{"formula": "RbLiGe2S5", "sg": "P2221", "xc": "r2SCAN+rVV10", "magnetic moment per atom [μB per atom]": 0.00}
{"formula": "LiTlO2", "sg": "I-42d", "xc": "DFT (r2SCAN)", "ΔH_f [eV/atom]": -1.22}
{"formula": "Heusler LiNi2Ge", "sg": "Fm-3m", "xc": "DFT (r2SCAN)", "magnetic moment per atom [μB per atom]": 0.00}
{"formula": "Fe3VO6", "sg": "R3", "case": "start: HSE06", "xc": "spin-polarised G0W0@HSE06", "onset of empty d states above E_C in HSE06-based G0W0 [eV]": 0.00}
{"formula": "Fe3As2P4", "sg": "Pnnm", "xc": "DFT (r2SCAN)", "mass per unit volume [g cm⁻³]": 6.09, "decomposition energy ΔE_d (compound minus competing phases) [meV per atom]": 38, "cohesive energy (E_coh) [eV/atom]": 4.00}
{"formula": "PbMnF6", "sg": "R-3m", "xc": "r2SCAN+U", "ΔH_f [eV/atom]": -2.42}
{"formula": "WIr2", "sg": "Pnma", "xc": "DFT (r2SCAN)", "ΔH_f [eV/atom]": -0.37}
{"formula": "SrZn2", "sg": "I4/mmm", "xc": "DFT (r2SCAN)", "magnetic moment per atom [μB per atom]": 0.00}
{"formula": "NaNb2O4", "sg": "P-6m2", "xc": "DFT (r2SCAN)", "mass per unit volume [g cm⁻³]": 5.03, "cohesive energy (E_coh) [eV/atom]": 6.17, "density of states at the Fermi level [per eV per atom]": 0.30}
{"formula": "Cs2CaCrF6", "sg": "P4/mmm", "xc": "r2SCAN+U", "ΔH_f [eV/atom]": -3.29}
{"formula": "TaNiAs", "sg": "Pnma", "xc": "DFT (r2SCAN)", "volume [Å^3/atom]": 14.0}
{"formula": "NaBa2Ag6", "sg": "P6/mmm", "xc": "DFT (r2SCAN)", "mass per unit volume [g cm⁻³]": 6.50, "decomposition energy ΔE_d (compound minus competing phases) [meV per atom]": 38, "cohesive energy (E_coh) [eV/atom]": 2.67, "density of states at the Fermi level [per eV per atom]": 0.40}